DD-r2SCAN predicts that Au at an interstitial site in baddeleyite-type HfO2 (total magnetic moment 0 μB for q = +3 and 1 μB for q = +2) (remark: one charge is never the lowest (negative U); such values missed their lab check) has a full width at half maximum of the emission band at 0 K for electron capture at charge +3 of 0.67 eV.